DFT results

| Formula | Symmetry | Case | Functional | Remark | Result |
|---|---|---|---|---|---|
| hexagonal N2 Sc3 Sn1 | P63/mmc | Sc_Sn (q = 0), calculated in a cell of 36 atoms | r2SCAN-L | - | density of states within about 0.4 eV of the Fermi level 0.403 states/eV per atom |
| triclinic Al1 C4 Ti1 V2 | P-1 | Va_V (q = 0), calculated in a cell of 32 atoms | r2SCAN+rVV10 | - | density of states within about 0.4 eV of the Fermi level 0.274 states/eV per atom |
| TaNb2Mo3 | Pmma | - | HSE12s+SOC | - | density of states within about 0.4 eV of the Fermi level 0.654 states/eV per atom |
| orthorhombic Rh1 Ta1 | Pmma | - | r2SCAN-L | - | density of states within about 0.4 eV of the Fermi level 0.831 states/eV per atom |
| Ca2Ir3AuGe4 | P-4m2 | neutral Xe interstitial, 30-atom cell | SCAN+rVV10 | - | density of states within about 0.4 eV of the Fermi level 0.408 states/eV per atom |
| orthorhombic Ba5 Bi1 Pd2 | Fmmm | Bi_Pd (q = 0), calculated in a cell of 32 atoms | vdW-DF3-opt2 | - | density of states within about 0.4 eV of the Fermi level 0.793 states/eV per atom |
| La6RuNi4Al3Sn | P-6m2 | neutral Ru-on-Ni antisite (12-fold site), 30-atom cell | DFT-r2SCAN | doubtful: the average over energy may be far from the value at the Fermi level itself, and can even change the other way | density of states within about 0.4 eV of the Fermi level 0.837 states/eV per atom |
| tetragonal Bi2 Ga2 Sn1 | I4/mmm | Sb_Bi, on 1 of 10 sublattice sites | HSE12s | - | density of states within about 0.4 eV of the Fermi level 0.470 states/eV per atom |
| TiNi9Si2 | P4/mmm | neutral Ti vacancy, 48-atom cell | DFT-r2SCAN | - | density of states within about 0.4 eV of the Fermi level 0.768 states/eV per atom |
| tetragonal Pt1 Si2 Zr2 | P4/mbm | Au_Pt, on 1 of 6 sublattice sites | BEEF-vdW | - | density of states within about 0.4 eV of the Fermi level 0.435 states/eV per atom |
| tetragonal Co1 Rh1 W2 | I4/mmm | - | r2SCAN+SOC | - | density of states within about 0.4 eV of the Fermi level 0.548 states/eV per atom |
| cubic Ir1 Sn2 | Fm-3m | Be_Sn, dopant: Be, 12.5% | DFT-r2SCAN | - | density of states within about 0.4 eV of the Fermi level 0.463 states/eV per atom |
| triclinic Pd3 Se4 | P-1 | Te_Se (5-fold site), on 1 of 20 sublattice sites | DFT-PBEsol | - | density of states within about 0.4 eV of the Fermi level 0.486 states/eV per atom |
| hexagonal Ca1 N4 Zr3 | P63/mmc | Vac_N (q = 0) (next to 6 Zr), calculated in a cell of 48 atoms | DFT-PBEsol | - | density of states within about 0.4 eV of the Fermi level 0.255 states/eV per atom |
| tetragonal Ag6 Ba1 P2 | P4/mmm | Vac_Ag (q = 0) (14-fold site), calculated in a cell of 36 atoms | DFT-PBEsol | doubtful | density of states within about 0.4 eV of the Fermi level 0.307 states/eV per atom |
| orthorhombic Ge1 In2 Mg3 Pd2 Ru1 | Amm2 | - | SOGGA | - | density of states within about 0.4 eV of the Fermi level 0.392 states/eV per atom; energy of mixing from Mg3RuPd2Ge3 and Mg3RuPd2In3 in the P-62m structure -12.08 meV/atom |